We ran hybrid DFT (HSE06) on Ba₃TiRuO₆ (R3̄c, No. 167) and found that its strength of the strongest infrared line in HSE06 is 2215 km/mol per formula unit, its strength per volume of all the infrared lines in HSE06 is 54.85 km/mol per Å³, its share of the strongest infrared line in the strength of all, in HSE06 is 25 % and its highest vibration at Γ, without the longitudinal shift, in HSE06 is 613 cm⁻¹.